DFT results

## AlTe in No. 166, biaxial ε_∥ = +1.5%, (0001) plane
rev-vdW-DF2 results
strain energy per atom: 3.433 meV/atom
average of the two in-plane principal stresses (tension taken as positive): 1.139 GPa